compound; space group; system; theory; remark; substitution energy [eV]
Ta2WMoC4; P3m1; Hf substituting for Ta (site 1 of 2), 1 in 8; DFT (r2SCAN); -; 0.6
Ni3Se4O10Cl2; C2/m, No. 12; Sb-for-Se substitution, substituted fraction x = 1/8; hybrid DFT (HSE06); not the ground state; 0.1
MgCd3Hg2S6; Cm, No. 8; Ga-for-Hg substitution (site 1 of 2), substituted fraction x = 1/6; hybrid DFT (HSE06); doubtful: it includes the strain energy of another functional's geometry; -0.3
CaPd4Ge2; P4_2/mnm, No. 136; Li-for-Pd substitution, substituted fraction x = 1/16; DFT-PBEsol; -; 0.2